[r2SCAN] Si2N2O (space group Cmc21), -1% uniaxial strain along [001] (remark: without LO-TO splitting): highest-frequency Γ mode without LO–TO splitting = 1086 cm-1
[r2SCAN] BaCu2O4 (space group I41/a) (remark: without LO-TO splitting): highest-frequency Γ mode without LO–TO splitting = 675 cm-1
[PBEsol] CsCu4P3 (space group R-3m) (remark: without LO-TO splitting): highest-frequency Γ mode without LO–TO splitting = 339 cm-1
[LDA] Hg2Mg2Se3Te (space group P-4m2) (remark: without LO-TO splitting): highest-frequency Γ mode without LO–TO splitting = 292 cm-1
[r2SCAN] LiCd2AlS4 (space group I-42m) (remark: without LO-TO splitting): highest-frequency Γ mode without LO–TO splitting = 432 cm-1
[rVV10] SiF4 (tetrafluorosilane) (space group I-43m), P = 6 GPa (remark: without LO-TO splitting): highest-frequency Γ mode without LO–TO splitting = 934 cm-1
[rev-vdW-DF2] NbS (niobium monosulfide) (space group P-6m2), +1% equibiaxial strain in (10-10) (remark: without LO-TO splitting): highest-frequency Γ mode without LO–TO splitting = 352 cm-1
[PET-OMAD-S (machine-learned potential)] TaW2N3 (space group P31m) (remark: without LO-TO splitting): highest-frequency Γ mode without LO–TO splitting = 726 cm-1